First-principles data

CaPdBi, (100)-oriented film, approximately 11 Å thick, indexed in the ordered unit cell, with Zn on the outermost Bi sites by HSE06 → computed band gap 0.00 eV